We ran WC on the SbVO4 (001) surface (P21/c) (10.3 Å thick) (remark: not the ground state) and found that its density of states within about 0.2 eV of the Fermi level is 0.311 states/eV per atom, its spin polarisation near the Fermi level is 93.44 % and its largest spin moment on one atom is 1.362 μB.
When HfAgZn intermetallic (P4/nmm) is calculated with r2SCAN meta-GGA, the density of states within about 0.2 eV of the Fermi level is 0.466 states/eV per atom.
We ran DFT (PBEsol) on a film with its surfaces parallel to the (110) planes of CoPt5 intermetallic (≈8-Å-thick layer, film plane {100} in the underlying cubic frame, outermost Co exchanged for Ir) and found that its density of states within about 0.2 eV of the Fermi level is 1.417 states/eV per atom, its spin polarisation near the Fermi level is -2.59 % and its largest spin moment on one atom is 2.023 μB.
We ran r2SCAN meta-GGA on a film with its surfaces parallel to the (11-20) planes of LaY4Al2 intermetallic (thickness t ≈ 8 Å (ordered-cell indices), Cd substitution at the outermost Al sites) and found that its density of states within about 0.2 eV of the Fermi level is 1.117 states/eV per atom.
We ran MS-PBEl on the RhPdO2 delafossite (10-10) surface (5.2 Å thick) and found that its density of states within about 0.2 eV of the Fermi level is 0.496 states/eV per atom.
When a (010)-oriented surface of CaRuGa2 intermetallic (Pnma) (10.2 Å thick) is calculated with r2SCAN meta-GGA, the density of states within about 0.2 eV of the Fermi level is 0.487 states/eV per atom.
When the CaNiPN (100) surface (P4/nmm) (10.9 Å thick) is calculated with r2SCAN meta-GGA, the density of states within about 0.2 eV of the Fermi level is 0.355 states/eV per atom.
We ran r2SCAN meta-GGA on a (010)-oriented surface of Sr3In4Al2 intermetallic (C2/m) (7.3 Å thick) and found that its density of states within about 0.2 eV of the Fermi level is 0.674 states/eV per atom.
When a film with its surfaces parallel to the (0001) planes of NbNi3 intermetallic (approximately 13 Å thick, with Ta on the outermost Nb sites) is calculated with vdW-DF, the density of states within about 0.2 eV of the Fermi level is 0.509 states/eV per atom.
We ran DFT (PBEsol) on Sc3As2S (Immm) and found that its density of states within about 0.2 eV of the Fermi level is 0.293 states/eV per atom, its shear modulus (Hill average) is 64.76 GPa, its Young's modulus (Hill average) is 159.0 GPa, its Poisson's ratio (Hill average) is 0.227, its longitudinal speed of sound in a polycrystal is 6.291 km/s and its transverse speed of sound in a polycrystal is 3.737 km/s.
When the lanthanum titanium germanide LaTiGe (P4/nmm) is calculated with PBEsol+SOC, the density of states within about 0.2 eV of the Fermi level is 1.266 states/eV per atom, the largest spin moment on one atom is 0.112 μB and the largest orbital moment on one atom, in size is 0.002 μB.
We ran r2SCAN+rVV10 on the (110) surface of Sc5Co4Pd (P4/mmm) (6.5 Å film) and found that its density of states within about 0.2 eV of the Fermi level is 0.838 states/eV per atom.
We ran r2SCAN meta-GGA on a (010)-oriented surface of Ti2NbMo3 intermetallic (Amm2) (8.7 Å thick) and found that its density of states within about 0.2 eV of the Fermi level is 1.220 states/eV per atom.
When the (100) surface of IrPt4Pd3 (I4/mmm) (9.7 Å film) is calculated with HSE06 hybrid DFT (remark: doubtful), the density of states within about 0.2 eV of the Fermi level is 1.040 states/eV per atom.
When a (11-20)-oriented surface of yttrium palladium silicide YPd2Si (P63/mmc) (10.6 Å thick) is calculated with SOGGA, the density of states within about 0.2 eV of the Fermi level is 0.581 states/eV per atom.
We ran HSE06 hybrid DFT on a (010)-oriented surface of Sr2CaIr intermetallic (Pnma) (4.8 Å thick) (remark: doubtful) and found that its density of states within about 0.2 eV of the Fermi level is 0.492 states/eV per atom.
When Ca2Sn2AsP (P4mm) is calculated with OFR2, the density of states within about 0.2 eV of the Fermi level is 0.241 states/eV per atom.
When a (10-10)-oriented surface of indium aluminum carbide InAl2C (P63/mmc) (13.5 Å thick) is calculated with HSE06 hybrid DFT, the density of states within about 0.2 eV of the Fermi level is 0.184 states/eV per atom.
We ran WC on a film with its surfaces parallel to the (001) planes of Ti2Co intermetallic (≈10-Å-thick layer, film plane {100} in the underlying cubic frame, outermost Ti exchanged for Zr) and found that its density of states within about 0.2 eV of the Fermi level is 1.111 states/eV per atom, its spin polarisation near the Fermi level is -11.79 % and its largest spin moment on one atom is 0.873 μB.
We ran HSE06 hybrid DFT on a (11-20)-oriented surface of Pt3Cu4 intermetallic (R3m) (6.7 Å thick) and found that its density of states within about 0.2 eV of the Fermi level is 0.370 states/eV per atom.
We ran HISS on a (101)-oriented surface of V8Ru intermetallic (I4/mmm) (11.2 Å thick) and found that its density of states within about 0.2 eV of the Fermi level is 0.852 states/eV per atom.
We ran r2SCAN meta-GGA on a (110)-oriented surface of PdAl2 intermetallic (Fm-3m) (18.7 Å thick) and found that its density of states within about 0.2 eV of the Fermi level is 0.364 states/eV per atom.
When a (11-20)-oriented surface of zirconium carbide Zr3C (R-3m) (9.7 Å thick) is calculated with GAM, the density of states within about 0.2 eV of the Fermi level is 1.215 states/eV per atom.
We ran TM on the Sc4AsTe4 (010) surface (C2/m) (8.0 Å thick) and found that its density of states within about 0.2 eV of the Fermi level is 0.514 states/eV per atom.